Computed values

At the DFT-HSE06 level, W4Se5STe2 [Cm] (remark: doubtful: it includes the strain energy of another functional's geometry) shows a ΔH_mix relative to W2S3Te (Imm2) and W2Se3Te (Imm2) of 5.064 meV per atom.